Formula	System	Functional	Remark	Vertical emission energy if radiative (electron capture at charge +3) [eV]	Vertical photoionization energy (electron release from charge +2) [eV]
baddeleyite-type HfO2	C incorporated on the O sublattice, at the O site with 3 Hf neighbors (average distance 2.08 Å), spin moment 1 μB in the +3 charge state and 0 μB in the +2 charge state	HISS	it has rearranged away from the named sites; one charge is never the lowest (negative U); the spin is unsure; such values missed their lab check	1.78	4.25